1. Fe9F31 in Amm2: r2SCAN+U formation energy -2.37 eV per atom
2. antifluorite rubidium selenide in Fm-3m: LAK formation energy -1.25 eV per atom
3. AlCrO<sub>4</sub>F in P6<sub>3</sub>/mmc: r2SCAN+rVV10 formation energy -2.50 eV per atom
4. Mg<sub>4</sub>Mn<sub>3</sub>Ga<sub>3</sub> in R3: r2SCAN meta-GGA formation energy -0.12 eV per atom
5. CsCd<sub>4</sub>Fe<sub>5</sub>S<sub>12</sub> in P1: r2SCAN meta-GGA formation energy -0.69 eV per atom
6. TiGe<sub>5</sub> in P2<sub>1</sub>/m: r2SCAN meta-GGA formation energy -0.16 eV per atom
7. keutschite (AgCu<sub>2</sub>AsS<sub>4</sub>): r2SCAN meta-GGA formation energy -0.24 eV per atom
8. Zn<sub>2</sub>ZrTiTe<sub>6</sub> in Pm: r2SCAN+rVV10 formation energy -0.75 eV per atom